Simulation summary

Q: What does DFT-r2SCAN give for CoGa6Ir5 (Cmmm)?
A: The DOS(EF) is 0.24 per eV per atom.

Task: estimate the DFT-r2SCAN result for Ag2F9K3Pb (P-3m1).
Answer: density of states at the Fermi level with spin-orbit coupling 0.28 per eV per atom

Task: estimate the r²SCAN+rVV10 result for Cs4Rb2BiAs (P-6m2).
Answer: formation enthalpy -0.47 eV/atom

Task: estimate the DFT-r2SCAN result for Au5InK3 (Imma).
Answer: average interband ε₂ between 800 and 2500 nm 22

Task: estimate the DFT-r2SCAN result for kagome LuSn6V6.
Answer: average Bader volume per Lu atom 15.2 Å^3, average Bader volume per V atom 12.9 Å^3 and average Bader volume per Sn atom 24.1 Å^3

Task: estimate the DFT-r2SCAN result for Ca2O8SnTi2 (C2/m).
Answer: Pugh's ratio B/G 2.99, longitudinal sound velocity 6.74 km s⁻¹, shear wave velocity 3.24 km s⁻¹, mean sound speed 3.65 km s⁻¹, θD 463 K and minimal lattice thermal conductivity (k_min) 1.3 W/(m K)

Q: What does DFT-r2SCAN give for CuMn2Se2S2 (F-43m)?
A: The logarithmic volume derivative of the magnetic moment is 0.81 and the inverse volume compressibility is 78.1 GPa.

Q: What does r²SCAN+U give for CeCl6In2Tl (R3)?
A: The In 5s electron count per atom (filled states) is 1.9, the occupied In 5s band centre relative to the VBM is -2.43 eV, the In 5p electron count per atom (filled states) is 0.7, the Cl 3p electron count per atom (filled states) is 5.4 and the occupied Cl 3p band centre relative to the VBM is -3.00 eV.

Q: What does r²SCAN+U give for Ag3CoF6 (P2_1/c)?
A: The average Bader volume per Ag atom is 18.0 Å^3, the average Bader volume per Co atom is 7.2 Å^3 and the average Bader volume per F atom is 12.6 Å^3.

Task: estimate the r²SCAN + SOC result for TaNbFe4 (F-43m).
Answer: spin magnetization 1.23 T

Task: estimate the DFT-r2SCAN result for SrMoO3(HAsO4)·H2O (C2/c).
Answer: unsigned quadrupole coupling constant (QCC) of Mo 5.48 MHz, max. NQR freq. (Mo) 1.52 MHz, arsenic electric field gradient (Vzz) 11.6 ×10²¹ V/m², η of the EFG at As 0.37, unsigned quadrupole coupling constant (QCC) of As 87.5 MHz and max. NQR freq. (As) 44.8 MHz

Task: estimate the DFT-r2SCAN result for BaRu2Si2 (Fddd).
Answer: Ba 5d contribution to N(EF) in states per eV per Ba atom 0.16, Ru 4d contribution to N(EF) in states per eV per Ru atom 0.31 and Si 3p contribution to N(EF) in states per eV per Si atom 0.15

Q: What does DFT-r2SCAN give for LuTi2Ga4 (I4/mmm)?
A: The B0 is 106 GPa.

Task: estimate the DFT-r2SCAN result for Ca2MgZn (Cmcm).
Answer: B0 31 GPa

Task: estimate the DFT-r2SCAN result for Ni4Pd8Y (I4/mmm).
Answer: Bader partial charge averaged over Y sites 1.88 e, Bader partial charge averaged over Ni sites 0.18 e and Bader partial charge averaged over Pd sites -0.32 e

Q: What does DFT-r2SCAN give for AgCLa2 (Cmcm)?
A: The interband contribution to ε2 at 3 eV is 10 and the interband contribution to ε2 at 5 eV is 5.2.

Task: estimate the r²SCAN+rVV10 shifted to the HSE06 gap result for AuP5Sr8 (I-4).
Answer: zero-frequency electronic refractive index 2.94, ε∞ 8.62, n(589 nm) 3.75, Δn (long-wavelength limit) 0.116, optical anisotropy Δn (589 nm) 0.383 and absorption threshold for vertical transitions at α = 1 μm⁻¹ 1.77 eV

Task: estimate the DFT-r2SCAN result for FeGeHf (I4/mmm).
Answer: germanium electric field gradient (Vzz) 2.85 ×10²¹ V/m², η of the EFG at Ge 0.00, unsigned quadrupole coupling constant (QCC) of Ge 13.5 MHz and max. NQR freq. (Ge) 2.25 MHz

Q: What does DFT-HSE06 give for InLaS2 (R3m)?
A: The calculated E_gap is 1.95 eV.

Task: estimate the DFT-r2SCAN result for Fe4AlGe (C2/m).
Answer: DOS(EF) 0.42 per eV per atom

Task: estimate the DFT-r2SCAN result for PtRu2 (I4/mmm).
Answer: dip position in the reflection spectrum 430 nm and reflectance at the dip minimum 72 %

Task: estimate the DFT-r2SCAN result for SrCaMg (P4/nmm).
Answer: average Bader volume per Sr atom 29.7 Å^3, average Bader volume per Ca atom 22.7 Å^3 and average Bader volume per Mg atom 71.9 Å^3

Task: estimate the r²SCAN+U result for rubidium hexafluorotungstate(V) (P-1).
Answer: NV (300 K) 8.6e+20 cm^-3

Q: What does r²SCAN+U give for Cs2I5LiPu (Cmc2_1)?
A: The occupied I 5p band centre relative to the VBM is -3.95 eV.

Q: What does DFT-r2SCAN give for Ca2MgN4Re (Pmn2_1)?
A: The atomic volume is 15.4 Å^3/atom.

Task: estimate the r²SCAN+U result for Sr6Mn3FeO14 (Amm2).
Answer: logarithmic volume derivative of the magnetic moment 0.43 and inverse volume compressibility 145 GPa

Q: What does DFT-r2SCAN give for BaAu4Al8Si (I4/mmm)?
A: The real part of the dielectric constant at a wavelength of 633 nm is -0.05 and the imaginary permittivity ε″ at 633 nm is 8.5.

Q: What does DFT-r2SCAN give for CuIrTi2 (Fm-3m)?
A: The Ti 3d electron count per atom (filled states) is 2.9, the occupied Ti 3d band center relative to the Fermi level is -2.47 eV, the Ir 5d electron count per atom (filled states) is 7.9, the occupied Ir 5d band center relative to the Fermi level is -3.87 eV, the Cu 3d electron count per atom (filled states) is 9.7 and the occupied Cu 3d band center relative to the Fermi level is -3.53 eV.

Task: estimate the DFT-r2SCAN result for Ca2In6Mg (P-3m1).
Answer: width of the photon-energy range with hyperbolic dispersion 0.00 eV and average interband ε₂ between 800 and 2500 nm 54

Q: What does DFT-r2SCAN give for YMo2Fe5Co5 (P-1)?
A: The average Bader volume per Y atom is 14.2 Å^3, the average Bader volume per Mo atom is 15.0 Å^3, the average Bader volume per Fe atom is 12.2 Å^3 and the average Bader volume per Co atom is 13.5 Å^3.

Q: What does DFT-r2SCAN give for Mn2Fe2IrPtAl2 (P-4m2)?
A: The plasma frequency ωp is 2.86 eV, the Fermi velocity vF (rms) is 3.29 ×10⁵ m/s, the λ × ρ0 is 22.5 ×10⁻¹⁶ Ω m², the lowest Drude plasma frequency is 2.02 eV, the plasma frequency along the direction where it is highest is 3.20 eV and the ρλ product along the best axis is 18.8 ×10⁻¹⁶ Ω m².

Q: What does DFT-r2SCAN give for Ba2AgAu2 (C2/m)?
A: The Ba 5d contribution to N(EF) in states per eV per Ba atom is 0.76, the Ag 4d contribution to N(EF) in states per eV per Ag atom is 0.025 and the Au 5d contribution to N(EF) in states per eV per Au atom is 0.040.